Computed values

## NaNi2Se2 (P-3m1), no spin
DFT-r2SCAN results
formation energy from the elements: -0.54 eV atom⁻¹

## rock-salt MgSe
derived from HSE06, and from the study of doping limits (r2SCAN+rVV10, against HSE06's band edges) results
energy difference between the n-type and p-type doping limits: 3.13 eV